Calculated properties

Task: estimate the r²SCAN result for IrPS (Pca2<sub>1</sub>, No. 29).
Answer: electrons per atom (filled shells, Ir 5d) 7.9, band centre from the valence band top (filled shells, Ir 5d) -2.64 eV, electrons per atom (filled shells, P 3p) 3.3, band centre from the valence band top (filled shells, P 3p) -3.96 eV, electrons per atom (filled shells, S 3p) 4.4 and band centre from the valence band top (filled shells, S 3p) -4.27 eV

Q: What does r2SCAN+rVV10 give for Ag<sub>2</sub>HgGeTe<sub>2</sub>S<sub>2</sub> (Fmm2, No. 42)?
A: The electrons per atom (filled shells, Ge 4p) is 2.3, the electrons per atom (filled shells, Te 5s) is 1.8, the band centre from the Fermi level (filled shells, Te 5s) is -11.58 eV, the electrons per atom (filled shells, Te 5p) is 4.5, the band centre from the Fermi level (filled shells, Te 5p) is -2.91 eV and the electrons per atom (filled shells, S 3p) is 4.8.